First-principles data

- monoclinic Mn3FeAu2C2 (Pm, #6): rev-vdW-DF2 (remark: doubtful: it includes the strain energy of another functional's geometry) mixing enthalpy with respect to R-3m Mn2AuC and R-3m Fe2AuC -8.320 meV/atom
- monoclinic MnFe3Au2C2 (Pm, #6): rev-vdW-DF2 (remark: doubtful: it includes the strain energy of another functional's geometry) mixing enthalpy with respect to R-3m Mn2AuC and R-3m Fe2AuC -3.765 meV/atom